r²SCAN molecular dynamics gives the recoil ejection of Cu from the surface of (111) surface of copper, initially bare, with 9.1 chlorine atoms added per square nanometer (kick along the outward normal to the Cu atom, which has 9 Cu-Cu and 3 Cu-Cl bonds to the surface and lies 1.60 Å below the highest atom, 0.66 nm² cell at 0 K, one trajectory after a recoil of 7.485 eV) a spin moment inside the atomic spheres of the copper at 10.59 fs of 0.00 μB, a spin moment inside the atomic spheres of the copper at 22.43 fs of 0.00 μB, a spin moment inside the atomic spheres of the copper at 35.12 fs of 0.00 μB, a spin moment inside the atomic spheres of the copper at 45.98 fs of 0.00 μB, a spin moment inside the atomic spheres of the copper at 59.4 fs of 0.00 μB and a spin moment inside the atomic spheres of the copper at 71.32 fs of 0.00 μB.